Computed values

## Os₃ReBaSi₄ (#6)
r2SCAN, with independent particles results
extinction coefficient k of the film at 193 nm: 1.92
optical constant n of the film at a wavelength of 193 nm: 1.96
thickness for OD 3 at 193 nm: 55 nm

## S₁₂CO₂ (#12)
HSE06+D3 results
net spin moment: 0.00 μB/atom

## Pd₃CuO₄ (#65), temperature: 300
Boltzmann equation in the hybrid HSE06 results
remark: without scattering by spins
orientation-averaged phonon thermal conductivity at 300 K calculated with the HSE06 hybrid functional: 85.5 W m⁻¹ K⁻¹
phonon thermal conductivity κph in the direction where it is lowest, from the Boltzmann equation with HSE06 at 300 K: 76.77 W m⁻¹ K⁻¹
ratio of largest to smallest principal lattice thermal conductivity at 300 K from the phonon Boltzmann equation at the HSE06 level: 1.29

## CuAu-ordered GaAlAs2 (P-4m2)
r2SCAN results
net spin moment: 0.00 μB/atom